Simulation summary

Formula & System & Theory & Remark & Result \\
\hline
Hf$_{0.5}$Zr$_{0.5}$O$_2$ (polar orthorhombic, No. 29) doped with Ba and W on 3.12% and 3.12% of the cation sites respectively & stress-free, one quasi-random Hf15Zr15BaWO64 cell, uniform polarization reversal with the polar and spacer layers swapping roles & DFT-r2SCAN & not checked against measurements & polarisation switching barrier 41.0 meV per formula unit; end-point energy difference of the switching path (final minus initial) at fixed dopant arrangement 1.3 meV per formula unit; c-axis spontaneous polarization, half the polarization change on switching 49.1 μC/cm² \\
reaction Si(OH)$_3$-SiH$_2$SiH$_3$ + H2O (Si-Si cleavage, aqueous, Si cluster model) & 3 further explicit waters, in pure water, associative path & r²SCAN-D4/SMD//B3LYP-D4 & this method missed its lab check & effective activation Gibbs energy at 25 °C (maximum rise above the lowest preceding minimum, reactants included) 80.0 kJ/mol; log10 of the pseudo-first-order Eyring rate constant per bond in s⁻¹ at 25 °C in pure water -1.2 \\
amorphous InZnO_x (In/Zn = 1/2) & In atom (bonded to 5 O; 3.79 Å from the defect) at an O vacancy (charge 0; the missing O was bonded to 2 In and 2 Zn; nearest metals In at 1.5 Å, Zn at 1.9 Å, Zn at 2.4 Å, In at 2.5 Å and Zn at 2.9 Å) & DFT-r2SCAN & such values missed their lab check, which had only other elements; a learned potential made the glass; includes a lasting rearrangement of the glass & ¹¹⁵In quadrupolar coupling constant C_Q -220 MHz; EFG asymmetry parameter η 0.80 \\
reaction Zr(CH3)Cp2Cl* + H* → ZrCp2Cl* + CH4* on Al-terminated D023-ZrAl3(110) & - & harmonic transition-state theory on rev-vdW-DF2 & this method missed its lab check on barriers & 300 °C reverse rate constant per site at unit coverages, log10(k/s⁻¹) -2.2 \\